Hf₃TiS₈ (space group #3), Bi(Hf) (site 2 of 3), 1 of 6 replaced
functional: PET-OMat-S (machine-learned potential)
substitution energy: 4.21 eV

wolframite-type MgWO4 (space group P2/c), Cu substituting for Mg, 1 in 4
functional: r2SCAN+D3(BJ)-ATM
substitution energy: 5.41 eV

Sc₃MnS₆ (space group #146), Hf(Sc) (site 1 of 3), 1 of 9 replaced
functional: PBEsol
substitution energy: 0.23 eV

Rb₂PtTe₂ (space group #12), Bi(Pt), 1 of 7 replaced
functional: optB88-vdW
remark: doubtful: it includes the strain energy of another functional's geometry
substitution energy: 0.70 eV

CaMg8Y3 (space group P3m1), La substituting for Y (next to 3 Ca, 12 Mg and 1 Y), 1 in 9
functional: optB88-vdW
remark: doubtful: it includes the strain energy of another functional's geometry
substitution energy: -0.10 eV

scheelite-type calcium tungstate, Au(W), 1 of 8 replaced
functional: PBEsol
substitution energy: 13.41 eV

Cs₃PtO₄ (space group #139), F(O), 1 of 16 replaced
functional: BEEF-vdW
remark: doubtful: it includes the strain energy of another functional's geometry
substitution energy: -2.70 eV

gittinsite (CaZrSi₂O₇), Ga(Si), 1 of 6 replaced
functional: PET-OMat-S (machine-learned potential)
substitution energy: 4.79 eV

Cd2GeAs4 (space group Pnma), In substituting for Cd, 1 in 8
functional: r2SCAN
remark: doubtful
substitution energy: 0.49 eV

Heusler TiNi₂Sn, Si(Sn), 1 of 8 replaced
functional: MACE-MPA-0 (machine-learned potential)
substitution energy: -0.87 eV

Ba₄PdP₂ (space group #122), Ir(Pd), 1 of 4 replaced
functional: PBEsol
remark: doubtful
substitution energy: 1.78 eV

BaIr₂Ga₃ (space group #63), In(Ga) (6-fold site), 1 of 12 replaced
functional: LAK
remark: doubtful: it includes the strain energy of another functional's geometry
substitution energy: 0.70 eV